Computed values

1. Al3NiPt2TiHf2 (space group Amm2, #38): OFR2 (remark: doubtful: the cell and its end members may not have kept one structure) enthalpy of mixing ΔH_mix from the P-62m end members Hf3Pt2NiAl3 and Ti3Pt2NiAl3 9.016 meV per atom